formula  symmetry  method  remark  magnetic moment [μB/atom]
Li2HfN2  P-3m1  r²SCAN+rVV10  -  0.00
KAgF2  No. 123  r²SCAN+rVV10  -  0.00
FeRuTe4  No. 14  r²SCAN  -  0.00
matlockite-type SrClF  P4/nmm  r²SCAN  -  0.00
Zn(OH)2·H2O  No. 7  r²SCAN+rVV10  -  0.00
LiNd2BiO6  P21/c  r²SCAN  4f moments left out  0.00
AgMgGaF6  No. 74  r²SCAN  -  0.00
CsK2Cu2Cl7  Cmcm  r²SCAN+rVV10  -  0.00
lithium pertechnetate  No. 15  r²SCAN  -  0.00
TlAuS  Cmcm  vdW-DF3-opt2  -  0.00
Na4FeO5  No. 12  r²SCAN+U  -  0.00
RaPbCl6  R-3  r²SCAN+rVV10  -  0.00